Q: What does non-spin-polarized r2SCAN+rVV10//rev-vdW-DF2 in VASP give for the reaction (Cp)* → CHCHCHCHCH* on Ru(0001) (remark: the same calculation in rev-vdW-DF2 missed its lab check; these minima needn't be the lowest)?
A: The forward barrier height from the neighbouring reactant-side minimum to the transition state is 0.931 eV and the reverse barrier height measured from the first local minimum past the saddle point is 0.960 eV.